According to optB88-vdW//rev-vdW-DF2, the reaction chain-C6* → CCCCC* + C* on Si-terminated C54-TiSi2(111) (chain-C6: a chain of bare carbon atoms) (remark: not checked against measurements; the surface itself rearranges) has a reaction energy (each species adsorbed separately) of -0.34 eV. According to rev-vdW-DF2//r2SCAN+rVV10, the reaction N-H* + SiCl4 → N-SiCl3* + HCl on amorphous Si2N2O with 1.7 NH2, 3.4 OH and 3.4 NH per nm² (1.18 nm² cell) (remark: not checked against measurements; its edge-sharing tetrahedra may be unusually reactive; one patch of a glass that a learned potential made; the slab has a lower form) has a reaction energy (from the separated reactants to the separated products) of -0.04 eV. According to r2SCAN+rVV10, P42/nmc tetragonal Hf0.5Zr0.5O2 containing 12.5% lanthanum and 6.25% tungsten on the metal sites (fully relaxed Hf13Zr13La4W2O64 supercell, one special quasi-random structure) (remark: not checked against measurements; the tetragonal cell is distorted, and is tetragonal only on average) has a Hill bulk modulus of 143 GPa and a Hill shear modulus of 58 GPa. At the transition-state theory on ωB97M-V//r2SCAN+rVV10 level, the reaction O-H* + AlMe2(OiPr) → O-AlMe2* + iPrOH (AlMe2(OiPr) = isopropoxodimethylaluminium) at a full inhibitor layer of acetylacetone (enol) (bound by Hacac + OH* → C5H7O2* + H2O; 3.6 per nm²), less one molecule per cell, on a-Al2O3 (7.2 OH/nm²) (A = 1.11 nm², P = 10 Pa) (remark: not checked against measurements; from a constrained structure, not a true saddle; one patch of a glass that a learned potential made; the slab has a lower form; with estimated vibrations) shows a log10 of the net rate per site in s⁻¹, ignoring competing reactions (150 °C) of 4.4, a log10 of the net rate per site in s⁻¹, ignoring competing reactions (250 °C) of 4.3 and a log10 of the net rate per site in s⁻¹, ignoring competing reactions (350 °C) of 4.2. At the ωB97M-V//PBE0-D3(BJ) level, the gas-phase reaction AsH2(NMe2) → AsH2 + NMe2 (remark: not checked against measurements) shows a bond dissociation enthalpy at 298 K of 221.9 kJ/mol, a Gibbs energy of reaction at 298 K and 1 bar of 171 kJ/mol, a Gibbs energy of reaction at 500 K and 1 bar of 136 kJ/mol and a Gibbs energy of reaction at 700 K and 1 bar of 103 kJ/mol. According to r2SCAN+rVV10//rev-vdW-DF2, Mo(NH2)(HF)F5 adsorbed on Mo/N-terminated β-Mo2N(001) (remark: the same calculation in rev-vdW-DF2 missed its lab check; may include the slab's own magnetism; some starts fell apart, so it may be short-lived) has a formation energy (against Mo(s), HF(g), NH3(g) and H2(g)) of -7.09 eV. According to ωB97X-D3(BJ), the gas-phase reaction CoCp(CO) + SiH(OSiH3)3 → CoH(Si(OSiH3)3)Cp(CO) (second reactant: a molecular model of a hydride; surface modeled: silica) (remark: the bond is only partly broken in the product) has a reaction entropy at 298 K and 1 bar of -215.3 J/(mol K) and a zero-point contribution to the reaction enthalpy of 8.6 kJ/mol. At the r2SCAN+rVV10 level, polar orthorhombic ZrO2 with C substituting for 6.25% of the cations (0 GPa, one Zr30C2O64 quasirandom supercell, spatially uniform +P to −P switching, tetragonal pathway) (remark: not checked against measurements; the tetragonal structure is distorted) shows a switching barrier of 102.9 meV per formula unit, an energy of the reversed state relative to the start, with the dopants left in place of -0.6 meV per formula unit and a spontaneous polarization (half the charge switched along c) of 49.7 μC/cm². At the DFT (PBEsol) level, polar orthorhombic ZrO2 with Sn substituting for 25% of the cations (σ = 0, Zr24Sn8O64 SQS (one configuration), monodomain, direction 1 = longest axis, direction 3 = +P defined from the fluorite structure) (remark: not checked against measurements) shows an elastic constant C11 of 160 GPa, an elastic constant C22 of 333 GPa, an elastic constant C33 of 317 GPa, an elastic constant C23 of 95 GPa, an elastic constant C13 of 12 GPa and an elastic constant C12 of 61 GPa. According to transition-state theory on ωB97M(2)//PBE0-D3(BJ), the gas-phase reaction Ta(NtBu)(NEt2)3 → Ta(NtBu)H(NEt2)2 + EtN=CHMe (remark: not checked against measurements) has a log10 of the high-pressure rate constant in s⁻¹ (200 °C) of -6.4, a log10 of the high-pressure rate constant in s⁻¹ (300 °C) of -3.0 and a log10 of the high-pressure rate constant in s⁻¹ (400 °C) of -0.6. At the ωB97M-V//ωB97X-D3(BJ) level, the gas-phase dissociative electron attachment e⁻ + WEtCl5 → WEtCl4⁻ + Cl (remark: not checked against measurements; far from the other functionals) shows a thermochemical threshold energy at 0 K of -1.32 eV. According to transition-state theory on HSE06-D3(BJ)//r2SCAN+rVV10, the reaction C4H7O2* + H* → C3H8 + CO2* at a full inhibitor layer of butanoic acid (bound by nPrCOOH + OH* → C4H7O2* + H2O; 3.4 per nm²) on a-SiO2 (4.1 OH/nm²) (simulation cell cross-section 1.45 nm²) (remark: r2SCAN+rVV10 missed its lab check on layers' densities and losses; a higher saddle may lie on the way; one patch of a glass that a learned potential made; the slab has a lower form; with estimated vibrations) has a Arrhenius activation energy of the forward reaction (250 °C) of 3.81 eV, a log10 of the rate constant of the forward reaction in s⁻¹ (250 °C) of -23.2 and a log10 of the reverse rate constant in s⁻¹ (250 °C) of 5.6. At the r2SCAN+rVV10 level, wurtzite-type AlN with beryllium substituted on 16.7% and germanium on 16.7% of the cation sites (fully relaxed Al32Be8Ge8N48 supercell, one special quasi-random structure) shows a mean Bader charge of Al of 2.50 e, a mean Bader charge of Be of 1.73 e, a mean Bader charge of Ge of 2.08 e and a mean Bader charge of N of -2.30 e. According to DFT (r2SCAN), a Nb dopant on an In site (Nb_In) in Ga1 In1 O4 Zn1 in R3m (ordered approximant, net defect charge +2 e) has a distance from Nb to O (the 3 nearest O) of 1.96 Å, a stretching force constant between Nb and O (the 3 nearest O) of 9.1 eV/Å², a distance from Nb to O (the 4th to 6th nearest O) of 2.08 Å and a stretching force constant between Nb and O (the 4th to 6th nearest O) of 2.5 eV/Å². At the PBE0-D3(BJ)//ωB97X-D3(BJ) level, gaseous RuBr⁻ (quintet, anion of: ruthenium monobromide) (remark: the triplet is spin-contaminated, so the true gap may differ much) shows an electronic energy of the triplet relative to the quintet of 0.31 eV. According to scalar-relativistic Hartree-Fock, the Cu + Mo system (two neutral atoms in free space) (state: lowest found, energy reference: free atoms) (remark: not checked against measurements) has an interaction energy (0.7 Å apart) of 559.8 eV, an interaction energy (0.8 Å apart) of 321.2 eV, an interaction energy (0.9 Å apart) of 194.0 eV, an interaction energy (1 Å apart) of 121.5 eV, an interaction energy (1.1 Å apart) of 77.85 eV and an interaction energy (1.2 Å apart) of 51.00 eV.